Calculated properties

| compound | system | functional | remark | desorption energy of the gas-phase product [eV] |
|---|---|---|---|---|
| Si(100)-(2×1), with one Cl on each dimer atom | etch step (*Si)2(*SiCl)Si• + Cl2(g) → (*Si)2(*SiCl)SiCl + Cl(g) (the dangling bond taking Cl from Cl2), 1.18 nm² cell | HSE06-D3(BJ)//r2SCAN+rVV10 | not checked against measurements; a state is metallic, and so sensitive to the k-mesh; its electronic state is in doubt; the by-product is still bonded | 0.81 |